gas-phase reaction H2O + SiH(NH2)3 → H2 + Si(OH)(NH2)3, second reactant: a molecular model of a hydride on nitride; surface modeled: silicon nitride by PBE0-D3(BJ)//ωB97X-D3(BJ) (remark: not checked against measurements) => enthalpy of reaction at 298 K -101.2 kJ mol⁻¹
gas-phase reaction Sc(MeCp)3 → Sc(MeCp)2 + MeCp by ωB97M(2)//PBE0-D3(BJ) (remark: not checked against measurements) => reaction enthalpy at 298 K 313.2 kJ mol⁻¹
abstraction In(CH$_{3}$)$_{3}$(g) + OH(g) → In(CH$_{2}$)(CH$_{3}$)$_{2}$(g) + H$_{2}$O(g) by r²SCAN-D4//ωB97X-D3(BJ) => enthalpy of reaction at 298 K -76.8 kJ mol⁻¹
gas-phase reaction CH3OH → CH2OH + H by r²SCAN-D4//PBE0-D3(BJ) (remark: not checked against measurements) => reaction enthalpy at 298 K 379.6 kJ mol⁻¹
gas-phase reaction InMe2(nBu) → InHMe2 + C4H8, C4H8: 1-butene by ωB97M(2)//PBE0-D3(BJ) (remark: not checked against measurements) => reaction enthalpy at 298 K 96.0 kJ mol⁻¹
gas-phase reaction BHCl2 → BCl2 + H by r²SCAN+rVV10//PBE0-D3(BJ) (remark: not checked against measurements) => reaction enthalpy at 298 K 413.9 kJ mol⁻¹
gas-phase reaction AsH2(SMe) → AsH + MeSH by ωB97M(2)//PBE0-D3(BJ) (remark: not checked against measurements) => reaction enthalpy at 298 K 173.5 kJ mol⁻¹
gas-phase reaction SiH3Cl → SiH2Cl + H by r²SCAN-D4//PBE0-D3(BJ) (remark: not checked against measurements) => reaction enthalpy at 298 K 364.6 kJ mol⁻¹
the gas-phase reaction SnMe(NMe2)3 → SnHMe(NMe2)2 + MeN=CH2 by ωB97M(2)//PBE0-D3(BJ) (remark: not checked against measurements) => reaction enthalpy at 298 K 102.2 kJ mol⁻¹
gas-phase reaction AlH2(NiPr2) → AlH + HNiPr2 by ωB97M-V//PBE0-D3(BJ) (remark: not checked against measurements) => reaction enthalpy at 298 K 197.2 kJ mol⁻¹, G(products) − G(reactants) at 298 K and 1 bar 152 kJ mol⁻¹, G(products) − G(reactants) at 500 K and 1 bar 121 kJ mol⁻¹, G(products) − G(reactants) at 700 K and 1 bar 91 kJ mol⁻¹
Zn(C$_{2}$H$_{5}$)$_{2}$ + N$_{2}$H$_{4}$ → Zn(NH$_{2}$NH)(C$_{2}$H$_{5}$) + C$_{2}$H$_{6}$ (gas-phase protonolysis) by PW6B95-D3(BJ)//ωB97X-D3(BJ) => enthalpy of reaction at 298 K -46.0 kJ mol⁻¹
gas-phase reaction Ti(N(CH3)2)4 + Si(NH2)4 → Ti(NHSi(NH2)3)(N(CH3)2)3 + HN(CH3)2, second reactant: a molecular model of an amino group; surface modeled: silicon nitride by ωB97M-V//ωB97X-D3(BJ) (remark: not checked against measurements; the new group bends back onto the metal, which a surface may not allow) => enthalpy of reaction at 298 K -9.6 kJ mol⁻¹, reaction Gibbs energy Δ$_{r}$G at 100 °C and 1 bar -8.2 kJ mol⁻¹, reaction Gibbs energy Δ$_{r}$G at 200 °C and 1 bar -7.6 kJ mol⁻¹, reaction Gibbs energy Δ$_{r}$G at 300 °C and 1 bar -6.9 kJ mol⁻¹, reaction Gibbs energy Δ$_{r}$G at 400 °C and 1 bar -6.1 kJ mol⁻¹
the gas-phase reaction CH2CHNH2 → CH2CNH + H2 by optB88-vdW//PBE0-D3(BJ) (remark: not checked against measurements) => reaction enthalpy at 298 K 109.4 kJ mol⁻¹
gas-phase reaction Ni(EtCp)2 + NH3 → Ni(EtCp)(NH2) + EtCpH by ωB97M-V//PBE0-D3(BJ) (remark: not checked against measurements) => reaction enthalpy at 298 K 122.9 kJ mol⁻¹, G(products) − G(reactants) at 298 K and 1 bar 108 kJ mol⁻¹, G(products) − G(reactants) at 500 K and 1 bar 96 kJ mol⁻¹, G(products) − G(reactants) at 700 K and 1 bar 84 kJ mol⁻¹
gas-phase oxidative addition Rh(hfac)(CO) + NH3 → RhH(hfac)(NH2)(CO), hfac: hexafluoroacetylacetonate by ωB97M-V//ωB97X-D3(BJ) (remark: this method missed its lab check on transition metals' reaction enthalpies) => enthalpy of reaction at 298 K -31.4 kJ mol⁻¹, reaction Gibbs energy Δ$_{r}$G at 100 °C and 1 bar 26.5 kJ mol⁻¹, reaction Gibbs energy Δ$_{r}$G at 200 °C and 1 bar 42.1 kJ mol⁻¹, reaction Gibbs energy Δ$_{r}$G at 300 °C and 1 bar 57.4 kJ mol⁻¹, reaction Gibbs energy Δ$_{r}$G at 400 °C and 1 bar 72.6 kJ mol⁻¹
gas-phase reaction Al(C2H5)2(MeCp) → AlH(C2H5)(MeCp) + C2H4 by RPBE//PBE0-D3(BJ) (remark: the same calculation in ωB97M-V missed its lab check) => reaction enthalpy at 298 K 80.3 kJ mol⁻¹
gas-phase reaction SiI3CH3 → SiI2CH3 + I by ωB97M-V//PBE0-D3(BJ) => reaction enthalpy at 298 K 288.8 kJ mol⁻¹
the gas-phase reaction vtms → SiH(CH3)3 + C2H2, vtms: vinyltrimethylsilane, SiC5H12 by ωB97M(2)//PBE0-D3(BJ) (remark: not checked against measurements) => reaction enthalpy at 298 K 176.7 kJ mol⁻¹
gas-phase reaction Hf(MeCp)2(CH3)2 + cyclo[NHSiH2NHSiH2] → Hf(cyclo[NSiH2NHSiH2])(MeCp)(CH3)2 + MeCpH, second reactant: a molecular model of a silazane ring of two Si; surface modeled: silicon nitride; MeCpH: 1-methylcyclopentadiene by r²SCAN-D4//ωB97X-D3(BJ) (remark: not checked against measurements; a structure keeps a stray imaginary mode) => enthalpy of reaction at 298 K 52.2 kJ mol⁻¹
the gas-phase abstraction Zn(CH3)2 + H → Zn(CH2)(CH3) + H2 by PW6B95-D3(BJ)//ωB97X-D3(BJ) => enthalpy of reaction at 298 K -12.3 kJ mol⁻¹
gas-phase reaction V(OEt)4 → VH(OEt)3 + MeCHO by r²SCAN-D4//PBE0-D3(BJ) (remark: not checked against measurements) => reaction enthalpy at 298 K 208.8 kJ mol⁻¹
the gas-phase reaction Al(N(CH3)2)2(iPr-amd) → Al(CH3CH(CH3)NC(CH2)NCH(CH3)CH3)(N(CH3)2) + HN(CH3)2, iPr-amd: N,N'-diisopropylacetamidinate by r²SCAN-D4//PBE0-D3(BJ) (remark: not checked against measurements) => reaction enthalpy at 298 K 233.1 kJ mol⁻¹
gas-phase reaction Mo(CH2CHCH2)4 → Mo(CH2CHCH2)2 + CH2CHCH2CH2CHCH2 by r²SCAN-D4//PBE0-D3(BJ) (remark: not checked against measurements; a ground state's spin is unsure) => reaction enthalpy at 298 K 215.8 kJ mol⁻¹
the gas-phase ligand exchange HfF4 + AlI3 → HfF3I + AlFI2 by PW6B95-D3(BJ)//ωB97X-D3(BJ) (remark: not checked against measurements) => enthalpy of reaction at 298 K 6.4 kJ mol⁻¹
the gas-phase reaction cyclo[C(CH3)(SiH3)CHCHCHCH] → cyclo[CH(CH3)CHCHCHCH] + SiH2 by PBE0-D3(BJ) (remark: not checked against measurements) => reaction enthalpy at 298 K 256.6 kJ mol⁻¹, entropy change of the reaction at 298 K and 1 bar 161 J/(mol K)
gas-phase oxygen transfer Ir(MeCp) + N2O → IrO(MeCp) + N2 by ωB97M-V//ωB97X-D3(BJ) (remark: this method missed its lab check on transition metals' reaction enthalpies; strong spin-orbit coupling is left out) => enthalpy of reaction at 298 K -479.8 kJ mol⁻¹, reaction Gibbs energy Δ$_{r}$G at 100 °C and 1 bar -470.6 kJ mol⁻¹, reaction Gibbs energy Δ$_{r}$G at 200 °C and 1 bar -468.2 kJ mol⁻¹, reaction Gibbs energy Δ$_{r}$G at 300 °C and 1 bar -465.8 kJ mol⁻¹, reaction Gibbs energy Δ$_{r}$G at 400 °C and 1 bar -463.3 kJ mol⁻¹
the gas-phase reaction SiH(NMe2)3 + NH3 → Si(NH2)(NMe2)3 + H2 by CCSD(T)//PBE0-D3(BJ) => reaction enthalpy at 298 K -55.7 kJ mol⁻¹
vapor-phase ligand metathesis of Ga(CH$_{3}$)$_{3}$ with Al(CH$_{3}$)$_{2}$Cl giving Ga(CH$_{3}$)$_{2}$Cl and Al(CH$_{3}$)$_{3}$ by ωB97M-V//ωB97X-D3(BJ) (remark: not checked against measurements) => enthalpy of reaction at 298 K 22.5 kJ mol⁻¹, reaction Gibbs energy Δ$_{r}$G at 100 °C and 1 bar 23.5 kJ mol⁻¹, reaction Gibbs energy Δ$_{r}$G at 200 °C and 1 bar 23.7 kJ mol⁻¹, reaction Gibbs energy Δ$_{r}$G at 300 °C and 1 bar 23.9 kJ mol⁻¹, reaction Gibbs energy Δ$_{r}$G at 400 °C and 1 bar 24.0 kJ mol⁻¹
gas-phase reaction WCl5 + cyclo[NHSiH2NHSiH2] → W(cyclo[NSiH2NHSiH2])Cl4 + HCl, second reactant: a molecular model of a silazane ring of two Si; surface modeled: silicon nitride by ωB97M-V//ωB97X-D3(BJ) (remark: not checked against measurements; a structure keeps a stray imaginary mode; strong spin-orbit coupling is left out) => enthalpy of reaction at 298 K -52.9 kJ mol⁻¹, reaction Gibbs energy Δ$_{r}$G at 100 °C and 1 bar -44.1 kJ mol⁻¹, reaction Gibbs energy Δ$_{r}$G at 200 °C and 1 bar -41.4 kJ mol⁻¹, reaction Gibbs energy Δ$_{r}$G at 300 °C and 1 bar -38.7 kJ mol⁻¹, reaction Gibbs energy Δ$_{r}$G at 400 °C and 1 bar -36.0 kJ mol⁻¹
Zn(C$_{2}$H$_{5}$)$_{2}$ + HI → Zn(C$_{2}$H$_{5}$)I + C$_{2}$H$_{6}$ (gas-phase protonolysis) by CCSD(T)//ωB97X-D3(BJ) => enthalpy of reaction at 298 K -183.3 kJ mol⁻¹
gas-phase reaction Al(C2H5)2(MeCp) → Al(C2H5)2 + MeCp by r²SCAN+rVV10//PBE0-D3(BJ) (remark: not checked against measurements) => reaction enthalpy at 298 K 313.7 kJ mol⁻¹
gas-phase reaction Ta(OMe)5 → TaH(OMe)4 + HCHO by PBE0-D3(BJ) (remark: not checked against measurements) => reaction enthalpy at 298 K 219.2 kJ mol⁻¹, ΔrS(298 K, 1 bar) 155 J/(mol K)